Calculated properties

With ωB97X-D3(BJ), we obtain for gaseous Rh(acac)Cl2 (acac: acetylacetonate) a molecular dipole moment of 7.55 D. With HSE06 on r²SCAN geometries, we obtain for an O atom (neighbours Zn at 1.89 Å (which has 3 O), Zn at 1.89 Å (4 O), In at 2.00 Å (5 O); 2.52 Å from the defect) at an O vacancy holding one H (charge -1; as H on metal; the missing O was bonded to 2 In and 2 Zn; nearest metals Zn at 1.7 Å, In at 1.8 Å, Zn at 2.0 Å, In at 2.4 Å and In at 3.5 Å) in amorphous oxide with a metal composition of In:Ga:Zn = 2:1:3 (remark: such values missed their lab check; a learned potential made the glass; it may ionize in a larger cell; metals trap two of the electrons, and in HSE06 such forms are almost never as stable as charge +1) a ¹⁷O quadrupole coupling C_Q (eQV_zz/h) of 4.85 MHz and an asymmetry parameter η of the electric field gradient tensor of 0.23.